DFT results

KLa2I5 in I4/mcm by r²SCAN+rVV10 -> net magnetic moment μ 0.00 μB per atom
CsKSnI₆ in P3 by r²SCAN+rVV10 -> net magnetic moment μ 0.00 μB per atom
GdCu₃Ga₂ in Cmmm by DFT (r2SCAN) -> net magnetic moment μ 0.00 μB per atom
LiSrP in P6₃/mmc by r²SCANh -> net magnetic moment μ 0.00 μB per atom